Computed values

Calculations on Cs2LiFeCl6 (space group Fm-3m) with PBEsol (remark: not the ground state) yield a net magnetic moment μ of 0.50 μ_B/atom.
Calculations on trigonal W3NbSe5Te3 (space group P3m1) with r2SCAN+D3(BJ) yield a density of states within about 0.4 eV of the Fermi energy of 0.241 states/eV per atom.
With PBEsol+SOC, we obtain for tetragonal EuSi2 (europium disilicide) (space group I41/amd) a density of states within about 0.2 eV of the Fermi energy of 0.883 states/eV per atom, a maximum atom-resolved spin moment of 6.411 μB and a maximum absolute local orbital moment of 0.333 μB.
Calculations on Hf3AuCu2Zn3 (space group P-62m) with MACE-MPA-0 (machine-learned potential) (remark: doubtful: it relaxed to a cell whose proportions differ from the given one's by over 8%) yield a single-crystal elastic constant C44 of 60.56 GPa, a Poisson's ratio νH in the Hill approximation of 0.356, a vL (polycrystal) of 3.891 km/s, a speed of sound (shear waves, polycrystal) of 1.841 km/s and a Debye temperature from elastic wave velocities of 241.0 K.